| Formula | Space group | System | Functional | Remark | Result |
|---|---|---|---|---|---|
| SrNi2Si2 | No. 139 | - | DFT-PBEsol | - | lowest zone-center optical phonon frequency (negative if imaginary) 121.7 1/cm; phonon-induced electrical resistivity parallel to the basal plane at 300 K 23.46 μΩ·cm; c-axis ρe-ph at 300 K 23.36 μΩ·cm; e-ph coupling constant 0.545; electron mean free path at 300 K 4.571 nm |
| Cs4BiAsSb4 | No. 42 | on the lattice of Fr4BiAsSb4 | DFT-PBEsol | - | lowest zone-center optical phonon frequency (negative if imaginary) 14.25 1/cm |
| In7P6Sb | No. 160 | +3% shear strain between [1-100] and [11-20] | DFT-r2SCAN | - | lowest zone-center optical phonon frequency (negative if imaginary) 25.73 1/cm |
| Ga2BiSbSe4Te2 | Cm | on the lattice of In2BiSbSe4Te2 | r2SCAN+D3(BJ) | - | lowest zone-center optical phonon frequency (negative if imaginary) 29.19 1/cm |
| Sc2NbSi2 | No. 127 | - | DFT-PBEsol | - | lowest zone-center optical phonon frequency (negative if imaginary) 134.6 1/cm; phonon-induced electrical resistivity parallel to the basal plane at 300 K 37.36 μΩ·cm; c-axis ρe-ph at 300 K 26.84 μΩ·cm; e-ph coupling constant 0.346; electron mean free path at 300 K 4.843 nm |
| In4NAs3 | Pmm2 | - | DFT-r2SCAN | - | lowest zone-center optical phonon frequency (negative if imaginary) 47.93 1/cm |
| CaSnS2 | P4/mmm | - | DFT-PBEsol | - | lowest zone-center optical phonon frequency (negative if imaginary) 66.77 1/cm |
| FeNiCu2 | No. 99 | - | DFT-PBEsol | - | lowest zone-center optical phonon frequency (negative if imaginary) 143.0 1/cm |
| MgYPt4 | No. 216 | on the lattice of MgYNi4 | PET-OMat-S (machine-learned potential) | - | lowest zone-center optical phonon frequency (negative if imaginary) -62.17 1/cm |
| As3GaN4 | No. 156 | - | DFT-PBEsol | - | lowest zone-center optical phonon frequency (negative if imaginary) -111.2 1/cm |
| HfZrSn2Te8 | No. 119 | - | MACE-MPA-0 (machine-learned potential) | - | lowest zone-center optical phonon frequency (negative if imaginary) -26.04 1/cm |
| MgYScCo2 | No. 119 | - | DFT-HSE06 | - | lowest zone-center optical phonon frequency (negative if imaginary) 57.23 1/cm |
| V6CN5 | No. 38 | - | PET-MAD-S 1.6 (machine-learned potential) | - | lowest zone-center optical phonon frequency (negative if imaginary) 152.0 1/cm |
| B2 MnPd | No. 221 | +2% biaxial strain in the (110) plane | PET-OMat-S (machine-learned potential) | not the ground state | lowest zone-center optical phonon frequency (negative if imaginary) 168.2 1/cm |
| Ni2B | I4/mcm | at 4.5 GPa | DFT-HSE06 | - | lowest zone-center optical phonon frequency (negative if imaginary) 146.7 1/cm |
| Sc2ZnIn | No. 225 | - | BEEF-vdW | - | lowest zone-center optical phonon frequency (negative if imaginary) 123.6 1/cm |
| CaZnSn | No. 216 | - | DFT-HSE06 | - | lowest zone-center optical phonon frequency (negative if imaginary) 151.3 1/cm |
| Sr2H2O2ClBr | P3m1 | - | DFT-HSE06 | - | lowest zone-center optical phonon frequency (negative if imaginary) 39.49 1/cm |
| Ti2Te | P63/mmc | - | DFT-HSE06 | - | lowest zone-center optical phonon frequency (negative if imaginary) 80.03 1/cm |
| Ge3Pb3C2 | No. 160 | - | DFT-r2SCAN | - | lowest zone-center optical phonon frequency (negative if imaginary) 20.61 1/cm |
| chalcopyrite CdSnAs2 | - | +1% uniaxial strain along [110] | DFT-PBEsol | - | lowest zone-center optical phonon frequency (negative if imaginary) 40.46 1/cm |
| Cr3N | No. 187 | on the lattice of Co3N | DFT-PBEsol | - | lowest zone-center optical phonon frequency (negative if imaginary) -80.87 1/cm |
| L12 MnNi3 | Pm-3m | +2% uniaxial strain along [001] | DFT-r2SCAN | - | lowest zone-center optical phonon frequency (negative if imaginary) 207.9 1/cm |
| Rb2TeBr4I2 | No. 87 | - | PET-OMat-S (machine-learned potential) | - | lowest zone-center optical phonon frequency (negative if imaginary) 18.86 1/cm |
| Hf2GeN | No. 194 | +1.2% biaxial strain in the (0001) plane | DFT-PBEsol | - | lowest zone-center optical phonon frequency (negative if imaginary) 64.77 1/cm |
| Ti2WCu | No. 123 | - | DFT (LDA) | - | lowest zone-center optical phonon frequency (negative if imaginary) 145.9 1/cm |
| YRu | No. 194 | - | DFT-r2SCAN | - | lowest zone-center optical phonon frequency (negative if imaginary) 83.26 1/cm; phonon-induced electrical resistivity parallel to the basal plane at 300 K 55.06 μΩ·cm; c-axis ρe-ph at 300 K 2.815 μΩ·cm; e-ph coupling constant 0.368; electron mean free path at 300 K 16.02 nm |
| Ca2HFCl2 | P-4m2 | - | HSE12 | - | lowest zone-center optical phonon frequency (negative if imaginary) 138.8 1/cm |
| TaRu5Si4 | No. 123 | at 4 GPa | DFT-PBEsol | - | lowest zone-center optical phonon frequency (negative if imaginary) 45.74 1/cm |
| MgBeSn2P2As2 | P1 | +2% biaxial strain in the (001) plane | DFT-r2SCAN | - | lowest zone-center optical phonon frequency (negative if imaginary) 84.53 1/cm |
| Sr2Ca2As2S | No. 139 | - | DFT-HSE06 | - | lowest zone-center optical phonon frequency (negative if imaginary) -29.00 1/cm |
| SrCaAu2Ga2 | No. 164 | +0.75% uniaxial strain along [1-100] | DFT-r2SCAN | - | lowest zone-center optical phonon frequency (negative if imaginary) 58.01 1/cm |